First-principles data

Within r2SCAN meta-GGA, zinc hydrogen sulfate (P21/c) is found to have a vibrational contribution to the free energy at 50 K of 127 meV per atom, a vibrational contribution to the free energy at 100 K of 125 meV per atom, a vibrational contribution to the free energy at 200 K of 117 meV per atom, a vibrational contribution to the free energy at 298 K of 103 meV per atom, a vibrational contribution to the free energy at 600 K of 32 meV per atom and a vibrational contribution to the free energy at 1000 K of -108 meV per atom.
Within r²SCAN+U, LiU3O8 (Amm2) is found to have a vibrational contribution to the free energy at 50 K of 56 meV per atom, a vibrational contribution to the free energy at 100 K of 54 meV per atom, a vibrational contribution to the free energy at 200 K of 43 meV per atom, a vibrational contribution to the free energy at 298 K of 24 meV per atom, a vibrational contribution to the free energy at 600 K of -74 meV per atom and a vibrational contribution to the free energy at 1000 K of -259 meV per atom.
Within r2SCAN meta-GGA, distrontium cuprate (Immm) is found to have a vibrational contribution to the free energy at 50 K of 49 meV per atom, a vibrational contribution to the free energy at 100 K of 47 meV per atom, a vibrational contribution to the free energy at 200 K of 35 meV per atom, a vibrational contribution to the free energy at 298 K of 15 meV per atom, a vibrational contribution to the free energy at 600 K of -88 meV per atom and a vibrational contribution to the free energy at 1000 K of -283 meV per atom.
Cr1 F6 Mg1 (R-3) was studied in r²SCAN+U, where its vibrational contribution to the free energy at 50 K equals 60 meV per atom, its vibrational contribution to the free energy at 100 K equals 59 meV per atom, its vibrational contribution to the free energy at 200 K equals 49 meV per atom, its vibrational contribution to the free energy at 298 K equals 32 meV per atom, its vibrational contribution to the free energy at 600 K equals -59 meV per atom and its vibrational contribution to the free energy at 1000 K equals -236 meV per atom.
Ba1 Cu1 O4 (P-1) was studied in r2SCAN meta-GGA, where its vibrational contribution to the free energy at 50 K equals 61 meV per atom, its vibrational contribution to the free energy at 100 K equals 58 meV per atom, its vibrational contribution to the free energy at 200 K equals 45 meV per atom, its vibrational contribution to the free energy at 298 K equals 24 meV per atom, its vibrational contribution to the free energy at 600 K equals -79 meV per atom and its vibrational contribution to the free energy at 1000 K equals -271 meV per atom.
Mn1 O3 Zr1 (R3c) was studied in r²SCAN+U, where its vibrational contribution to the free energy at 50 K equals 60 meV per atom, its vibrational contribution to the free energy at 100 K equals 59 meV per atom, its vibrational contribution to the free energy at 200 K equals 49 meV per atom, its vibrational contribution to the free energy at 298 K equals 32 meV per atom, its vibrational contribution to the free energy at 600 K equals -58 meV per atom and its vibrational contribution to the free energy at 1000 K equals -233 meV per atom.
Within r²SCAN+rVV10, Be1 Hg4 Se5 (I-4) is found to have a vibrational contribution to the free energy at 50 K of 23 meV per atom, a vibrational contribution to the free energy at 100 K of 14 meV per atom, a vibrational contribution to the free energy at 200 K of -17 meV per atom, a vibrational contribution to the free energy at 298 K of -59 meV per atom, a vibrational contribution to the free energy at 600 K of -230 meV per atom and a vibrational contribution to the free energy at 1000 K of -517 meV per atom.
Within r²SCAN+rVV10, Am1 I1 O1 (P4/nmm) is found to have a vibrational contribution to the free energy at 50 K of 32 meV per atom, a vibrational contribution to the free energy at 100 K of 26 meV per atom, a vibrational contribution to the free energy at 200 K of 2 meV per atom, a vibrational contribution to the free energy at 298 K of -32 meV per atom, a vibrational contribution to the free energy at 600 K of -178 meV per atom and a vibrational contribution to the free energy at 1000 K of -431 meV per atom.
Within r2SCAN meta-GGA, Al7 Au3 Ca1 (R-3c) is found to have a vibrational contribution to the free energy at 50 K of 36 meV per atom, a vibrational contribution to the free energy at 100 K of 33 meV per atom, a vibrational contribution to the free energy at 200 K of 17 meV per atom, a vibrational contribution to the free energy at 298 K of -10 meV per atom, a vibrational contribution to the free energy at 600 K of -133 meV per atom and a vibrational contribution to the free energy at 1000 K of -356 meV per atom.
Within r²SCAN+U, tapiolite iron(II) tantalate is found to have a vibrational contribution to the free energy at 50 K of 66 meV per atom, a vibrational contribution to the free energy at 100 K of 65 meV per atom, a vibrational contribution to the free energy at 200 K of 55 meV per atom, a vibrational contribution to the free energy at 298 K of 38 meV per atom, a vibrational contribution to the free energy at 600 K of -50 meV per atom and a vibrational contribution to the free energy at 1000 K of -221 meV per atom.
Mg2GeSe4 (Pnma) was studied in r2SCAN meta-GGA, where its vibrational contribution to the free energy at 50 K equals 31 meV per atom, its vibrational contribution to the free energy at 100 K equals 27 meV per atom, its vibrational contribution to the free energy at 200 K equals 7 meV per atom, its vibrational contribution to the free energy at 298 K equals -23 meV per atom, its vibrational contribution to the free energy at 600 K equals -159 meV per atom and its vibrational contribution to the free energy at 1000 K equals -399 meV per atom.
Within r2SCAN meta-GGA, Ba1 O8 Si3 Zn1 (P-1) is found to have a vibrational contribution to the free energy at 50 K of 87 meV per atom, a vibrational contribution to the free energy at 100 K of 85 meV per atom, a vibrational contribution to the free energy at 200 K of 75 meV per atom, a vibrational contribution to the free energy at 298 K of 59 meV per atom, a vibrational contribution to the free energy at 600 K of -22 meV per atom and a vibrational contribution to the free energy at 1000 K of -181 meV per atom.
Gd6MoO12 (R-3) was studied in r2SCAN meta-GGA, where its vibrational contribution to the free energy at 50 K equals 57 meV per atom, its vibrational contribution to the free energy at 100 K equals 55 meV per atom, its vibrational contribution to the free energy at 200 K equals 44 meV per atom, its vibrational contribution to the free energy at 298 K equals 24 meV per atom, its vibrational contribution to the free energy at 600 K equals -73 meV per atom and its vibrational contribution to the free energy at 1000 K equals -259 meV per atom.
TbCoO3 (Pnma) was studied in r²SCAN+U, where its vibrational contribution to the free energy at 50 K equals 70 meV per atom, its vibrational contribution to the free energy at 100 K equals 68 meV per atom, its vibrational contribution to the free energy at 200 K equals 61 meV per atom, its vibrational contribution to the free energy at 298 K equals 46 meV per atom, its vibrational contribution to the free energy at 600 K equals -34 meV per atom and its vibrational contribution to the free energy at 1000 K equals -196 meV per atom.
barium tritelluride (P-421m) was studied in r²SCAN+rVV10, where its vibrational contribution to the free energy at 50 K equals 14 meV per atom, its vibrational contribution to the free energy at 100 K equals 4 meV per atom, its vibrational contribution to the free energy at 200 K equals -30 meV per atom, its vibrational contribution to the free energy at 298 K equals -76 meV per atom, its vibrational contribution to the free energy at 600 K equals -263 meV per atom and its vibrational contribution to the free energy at 1000 K equals -570 meV per atom.
Nb1 O8 Sc1 Si2 (I-4m2) was studied in r2SCAN meta-GGA, where its vibrational contribution to the free energy at 50 K equals 90 meV per atom, its vibrational contribution to the free energy at 100 K equals 90 meV per atom, its vibrational contribution to the free energy at 200 K equals 84 meV per atom, its vibrational contribution to the free energy at 298 K equals 73 meV per atom, its vibrational contribution to the free energy at 600 K equals 8 meV per atom and its vibrational contribution to the free energy at 1000 K equals -130 meV per atom.
Within r2SCAN meta-GGA, Ti1 W3 (Fm-3m) is found to have a vibrational contribution to the free energy at 50 K of 33 meV per atom, a vibrational contribution to the free energy at 100 K of 30 meV per atom, a vibrational contribution to the free energy at 200 K of 13 meV per atom, a vibrational contribution to the free energy at 298 K of -14 meV per atom, a vibrational contribution to the free energy at 600 K of -141 meV per atom and a vibrational contribution to the free energy at 1000 K of -368 meV per atom.
Al2 Ba1 S2 Se2 (Cccm) was studied in r²SCAN+rVV10, where its vibrational contribution to the free energy at 50 K equals 39 meV per atom, its vibrational contribution to the free energy at 100 K equals 35 meV per atom, its vibrational contribution to the free energy at 200 K equals 17 meV per atom, its vibrational contribution to the free energy at 298 K equals -11 meV per atom, its vibrational contribution to the free energy at 600 K equals -138 meV per atom and its vibrational contribution to the free energy at 1000 K equals -364 meV per atom.
rhodium sesquisulfide (Pbcn) was studied in r2SCAN meta-GGA, where its vibrational contribution to the free energy at 50 K equals 51 meV per atom, its vibrational contribution to the free energy at 100 K equals 50 meV per atom, its vibrational contribution to the free energy at 200 K equals 40 meV per atom, its vibrational contribution to the free energy at 298 K equals 22 meV per atom, its vibrational contribution to the free energy at 600 K equals -75 meV per atom and its vibrational contribution to the free energy at 1000 K equals -260 meV per atom.
Within r²SCAN+rVV10, In(SeO3)Cl (Pbca) is found to have a vibrational contribution to the free energy at 50 K of 58 meV per atom, a vibrational contribution to the free energy at 100 K of 55 meV per atom, a vibrational contribution to the free energy at 200 K of 42 meV per atom, a vibrational contribution to the free energy at 298 K of 20 meV per atom, a vibrational contribution to the free energy at 600 K of -84 meV per atom and a vibrational contribution to the free energy at 1000 K of -278 meV per atom.
pyrochlore Y2Ge2O7 (Fd-3m) was studied in r2SCAN meta-GGA, where its vibrational contribution to the free energy at 50 K equals 72 meV per atom, its vibrational contribution to the free energy at 100 K equals 71 meV per atom, its vibrational contribution to the free energy at 200 K equals 64 meV per atom, its vibrational contribution to the free energy at 298 K equals 50 meV per atom, its vibrational contribution to the free energy at 600 K equals -27 meV per atom and its vibrational contribution to the free energy at 1000 K equals -184 meV per atom.
Within r²SCAN+rVV10, Br8 K3 Tl5 (R-3m) is found to have a vibrational contribution to the free energy at 50 K of 10 meV per atom, a vibrational contribution to the free energy at 100 K of -2 meV per atom, a vibrational contribution to the free energy at 200 K of -42 meV per atom, a vibrational contribution to the free energy at 298 K of -94 meV per atom, a vibrational contribution to the free energy at 600 K of -298 meV per atom and a vibrational contribution to the free energy at 1000 K of -628 meV per atom.
Within r2SCAN meta-GGA, tetragonal zinc orthotitanate is found to have a vibrational contribution to the free energy at 50 K of 63 meV per atom, a vibrational contribution to the free energy at 100 K of 62 meV per atom, a vibrational contribution to the free energy at 200 K of 52 meV per atom, a vibrational contribution to the free energy at 298 K of 36 meV per atom, a vibrational contribution to the free energy at 600 K of -52 meV per atom and a vibrational contribution to the free energy at 1000 K of -225 meV per atom.
antimony(III) sulfide (P21/c) was studied in r²SCAN+rVV10, where its vibrational contribution to the free energy at 50 K equals 32 meV per atom, its vibrational contribution to the free energy at 100 K equals 27 meV per atom, its vibrational contribution to the free energy at 200 K equals 5 meV per atom, its vibrational contribution to the free energy at 298 K equals -26 meV per atom, its vibrational contribution to the free energy at 600 K equals -166 meV per atom and its vibrational contribution to the free energy at 1000 K equals -411 meV per atom.